First-principles data

orthorhombic RbAu2PS4 (I222) (cell parameters taken from RbAu2PSe4) was studied in DFT-HSE06 (remark: without LO-TO splitting), where its top optical phonon equals 518 cm-1.